Computed values

Crystal, Symmetry, Case, Functional, Remark, Result
D022 TaPd3, I4/mmm, +0.5% biaxial strain in the (110) plane, SevenNet-l3i5 (machine-learned potential), -, strain energy per atom 0.665 meV/atom; mean in-plane normal stress in the tension-positive convention 1.368 GPa
tetragonal Ba2ZnF6, I4/mmm, -2% (110) biaxial strain, PBEsol, -, strain energy per atom 3.763 meV/atom; mean in-plane normal stress in the tension-positive convention -1.739 GPa
Si3Ge7, I-4m2, "+2.4% uniaxial strain along [100], other dimensions held", GFN1-xTB (tight binding), -, "strain energy per atom 5.203 meV/atom; σ (uniaxial, tension positive) 2.842 GPa"
tetragonal Ti4O5, I4/m, uniaxial [001] strain of +2%, PET-OMAD-S (machine-learned potential), -, "strain energy per atom 5.154 meV/atom; σ (uniaxial, tension positive) 8.183 GPa"
Hf3VCo4, P4/mmm, +2% biaxial strain in the (001) plane, r2SCAN, doubtful, strain energy per atom 10.48 meV/atom; mean in-plane normal stress in the tension-positive convention 5.551 GPa
tetragonal Ti2CrN3, I4/mmm, -2.25% biaxial (001) strain at constant perpendicular cell length, PBEsol, -, strain energy per atom 23.40 meV/atom; mean in-plane normal stress in the tension-positive convention -19.25 GPa
tetragonal Ti4CoCu8Al3, P4/mmm, +1.6% biaxial (001) strain at constant perpendicular cell length, EAM (force field), doubtful: it relaxed to a cell whose proportions differ from the given one's by over 8%, strain energy per atom 4.275 meV/atom; mean in-plane normal stress in the tension-positive convention 2.952 GPa
orthorhombic Ta3Cr5, Cmmm, uniaxial [010] strain of +1.5%, PET-OMAD-S (machine-learned potential), -, "strain energy per atom 1.504 meV/atom; σ (uniaxial, tension positive) 2.348 GPa"
alpha-MnSO4, -, -3.6% (001) biaxial strain, PET-OMat-S (machine-learned potential), -, strain energy per atom 13.65 meV/atom; mean in-plane normal stress in the tension-positive convention -4.756 GPa
O1-NiO2, P-3m1, shear strain of +2.25% between the [11-20] and [1-100] directions, MACE-MPA-0+D3(BJ) (machine-learned potential), -, strain energy per atom 0.995 meV/atom; shear stress τ 1.312 GPa
SrAg2SeTe, P3m1, "+3% biaxial strain in the (10-10) plane, other dimensions held", PBEsol, -, strain energy per atom 15.46 meV/atom; mean in-plane normal stress in the tension-positive convention 2.992 GPa
orthorhombic LaZn2GeC, Cmcm, +1.6% biaxial (001) strain at constant perpendicular cell length, PET-MAD-S 1.6 (machine-learned potential), -, strain energy per atom 5.604 meV/atom; mean in-plane normal stress in the tension-positive convention 3.079 GPa
wolframite-type GaTaO4, -, +3% biaxial (001) strain at constant perpendicular cell length, HSE06, doubtful: two programs disagree under PBEsol, strain energy per atom 28.12 meV/atom
trigonal ordered Cd0.125Hg0.375Zn0.5Se, P3m1, +0.8% (10-10) biaxial strain, Stillinger-Weber (force field), -, strain energy per atom 0.984 meV/atom; mean in-plane normal stress in the tension-positive convention 0.780 GPa
Zr2Si, Pnma, "+2.4% biaxial strain in the (001) plane, other dimensions held", PET-MAD-S 1.6 (machine-learned potential), -, strain energy per atom 17.76 meV/atom; mean in-plane normal stress in the tension-positive convention 5.804 GPa
monoclinic Zr2SnTiTe8, C2/m, +3% biaxial (001) strain at constant perpendicular cell length, rev-vdW-DF2, doubtful, strain energy per atom 12.57 meV/atom
rhombohedral In6WO12, R-3, uniaxial [0001] strain of +1.2%, TPSS, -, "strain energy per atom 0.932 meV/atom; σ (uniaxial, tension positive) 2.266 GPa"
orthorhombic PF3, Ama2, +1.5% biaxial (100) strain at constant perpendicular cell length, rev-vdW-DF2, -, strain energy per atom -0.700 meV/atom; mean in-plane normal stress in the tension-positive convention 0.266 GPa
hexagonal Mo4AlGeC2, P-6m2, +2.4% biaxial (10-10) strain at constant perpendicular cell length, PET-OMat-S (machine-learned potential), -, strain energy per atom 18.98 meV/atom; mean in-plane normal stress in the tension-positive convention 8.787 GPa
3C-SiC, F-43m, +2% biaxial strain in the (111) plane, PET-OMAD-S (machine-learned potential), -, strain energy per atom 13.83 meV/atom; mean in-plane normal stress in the tension-positive convention 10.30 GPa
orthorhombic Co3Cu3Al2, Amm2, +1.5% biaxial (001) strain at constant perpendicular cell length, MACE-MPA-0 (machine-learned potential), -, strain energy per atom 5.341 meV/atom; mean in-plane normal stress in the tension-positive convention 4.630 GPa
tetragonal CoAu5, P4/mmm, +0.75% (001) biaxial strain, EAM (force field), -, strain energy per atom 0.456 meV/atom; mean in-plane normal stress in the tension-positive convention 0.595 GPa
Hf2ZrSn2Se10, P-3m1, -1% biaxial strain in the (0001) plane, rev-vdW-DF2, -, strain energy per atom 2.166 meV/atom; mean in-plane normal stress in the tension-positive convention -1.332 GPa
orthorhombic PdSn3, Cmce, +3% (100) biaxial strain, r2SCAN, doubtful, strain energy per atom 18.09 meV/atom
monoclinic ordered Hf2.5Ti0.5CN2, C2/m, +1.5% (001) biaxial strain, r2SCAN, doubtful, strain energy per atom 9.408 meV/atom
hexagonal Ba3RhC3N3, P6_3/m, uniaxial [11-20] strain of -0.8%, PET-OMat-S (machine-learned potential), -, "strain energy per atom 0.219 meV/atom; σ (uniaxial, tension positive) -0.475 GPa"
tetragonal Ta2Co, I4/mcm, uniaxial [110] strain of +3%, PET-OMAD-S (machine-learned potential), -, "strain energy per atom 5.717 meV/atom; σ (uniaxial, tension positive) 3.978 GPa"
Ti3Pt4Bi4, I-42m, +2% biaxial strain in the (100) plane, PET-OMAD-S (machine-learned potential), -, strain energy per atom 6.459 meV/atom; mean in-plane normal stress in the tension-positive convention 2.290 GPa
tetragonal InCuFe2S4, I-42m, -0.75% (001) biaxial strain, SevenNet-0 (machine-learned potential), -, strain energy per atom 0.380 meV/atom; mean in-plane normal stress in the tension-positive convention -0.405 GPa
tetragonal Ti3Co2Cu, P4/mmm, shear strain of +1.5% between the [001] and [100] directions, EAM (force field), -, strain energy per atom 0.886 meV/atom; shear stress τ 1.317 GPa
rhombohedral SrLa2SnO6, R3, +2% (0001) biaxial strain, MACE-MPA-0 (machine-learned potential), -, strain energy per atom 8.778 meV/atom; mean in-plane normal stress in the tension-positive convention 4.274 GPa
zinc-blende HgTe, -, -1% (110) biaxial strain, B1WC, -, strain energy per atom 1.784 meV/atom; mean in-plane normal stress in the tension-positive convention -0.704 GPa